compound  case  method  remark  isotropic component of the ¹⁷O hyperfine tensor [MHz]  principal ¹⁷O hyperfine coupling constant of smallest magnitude [MHz]  intermediate-magnitude principal value of the ¹⁷O hyperfine tensor [MHz]  largest-magnitude principal value of the ¹⁷O hyperfine tensor [MHz]
amorphous GaZnO_x (Ga/Zn = 1/2)  O atom (neighbours Ga at 1.88 Å (which has 4 O), Zn at 2.01 Å (3 O), Zn at 2.06 Å (4 O), Zn at 2.10 Å (4 O); 2.31 Å from the defect) at an O vacancy holding one H (charge 0; as H on metal; the missing O was bonded to 2 Ga and 1 Zn; nearest metals Zn at 1.6 Å, Ga at 2.0 Å, Ga at 2.6 Å, Ga at 3.2 Å and Zn at 3.2 Å)  r²SCAN  not checked against measurements; a learned potential made the glass; it may ionize in a larger cell; this form is never the stable one in HSE06  -68.6  -55.5  -55.9  -94.3
amorphous GaZnO_x (Ga/Zn = 2/1)  O atom (neighbours Ga at 1.90 Å (which has 3 O), Ga at 1.93 Å (5 O), Zn at 2.12 Å (4 O), Ga at 2.14 Å (5 O); 3.04 Å from the defect) at an O vacancy holding one H (charge 0; as H on metal; the missing O was bonded to 2 Ga and 2 Zn; nearest metals Ga at 1.8 Å, Ga at 2.0 Å, Zn at 2.1 Å, Zn at 2.7 Å and Zn at 2.8 Å)  r²SCAN  not checked against measurements; a learned potential made the glass; this form is never the stable one in HSE06  -85.0  -72.0  -72.0  -111